{"formula": "gas-phase reaction Ti(OMe)4 + NH3 → Ti(NH2)(OMe)3 + MeOH", "xc": "transition-state theory on CCSD(T)//PBE0-D3(BJ)", "remark": "not checked against measurements; the saddle lies below the separated products; the barrier from the reactants' complex may be much higher", "base-10 logarithm of the per-molecule reaction rate in s⁻¹ at 200 °C and p(co-reactant) = 100 Pa": -3.6, "base-10 logarithm of the per-molecule reaction rate in s⁻¹ at 300 °C and p(co-reactant) = 100 Pa": -2.5, "base-10 logarithm of the per-molecule reaction rate in s⁻¹ at 400 °C and p(co-reactant) = 100 Pa": -1.7}
{"formula": "reactant complex of the gas-phase abstraction Ru(Me-amd)2(CO)2 + H → Ru(CH3NC(CH3)NCH2)(Me-amd)(CO)2 + H2", "case": "doublet; Me-amd: N,N'-dimethylacetamidinate", "xc": "ωB97X-D3(BJ)", "C–H distance (bond broken in the reaction) [angstrom]": 1.10, "Mayer bond order for the carbon–hydrogen bond that undergoes cleavage in the reaction": 0.94, "interatomic distance for the H-H bond made in the reaction [angstrom]": 3.55, "Mayer bond index for the H-H bond formed by the reaction": 0.00}